Q: What does r2SCAN meta-GGA give for iridium at a substitutional site (IrSi) in diamond cubic Si (Fd-3m, cubic) (q = -1) (remark: rough, as its electronic state depends on the k-points)?
A: The Ir self-force constant along the softest principal axis is 17.3 eV/Å², the middle eigenvalue of the on-site force-constant matrix of Ir is 17.3 eV/Å² and the largest eigenvalue of the on-site force-constant matrix of Ir is 23.0 eV/Å².